Within TASK, near-interface H interstitial in the o-Hf0.5Zr0.5O2(100)/a-SiO2 stack (4.0 Å into the orthorhombic Hf0.5Zr0.5O2 from interface 2, bonded to 1 O at charge +1, bonded to 2 Hf + 1 Zr at charge -1) (remark: one site in one model; shallow levels aren't counted) is found to have a q_stable at EF = E_VBM of orthorhombic Hf0.5Zr0.5O2 of 1 e and a thermodynamically stable charge state at EF = E_CBM of orthorhombic Hf0.5Zr0.5O2 of -1 e.